Calculations on a Be dopant on an Al site paired with a S dopant on a N site in wurtzite AlN (#186) (charge 0, atom: Be with 3 N at 1.76 to 1.77 Å and 1 S at 2.12 Å, part of the defect) with r²SCAN ΔSCF (remark: such values missed their lab check, which had only other elements; functionals differ on Be's initial-state shifts) yield a Be 1s BE shift due to initial-state effects, relative to the Be-on-Al defect at q = -1 of 0.45 eV and a core-hole screening contribution to the Be 1s binding-energy shift with respect to substitutional Be_Al with charge -1 of -0.03 eV. Calculations on a B dopant on a Ga site paired with the Be interstitial in hexagonal GaN (charge +2, atom: Be with 4 N at 1.64 to 1.86 Å, 1 B at 1.89 Å and 3 Ga at 2.30 to 2.46 Å, part of the defect) with r²SCAN ΔSCF (remark: such values missed their lab check, which had only other elements; functionals differ on Be's initial-state shifts) yield a Be 1s BE shift due to initial-state effects, relative to the Be-on-Ga defect at q = -1 of 2.41 eV and a core-hole screening contribution to the Be 1s binding-energy shift with respect to substitutional Be_Ga with charge -1 of -0.08 eV.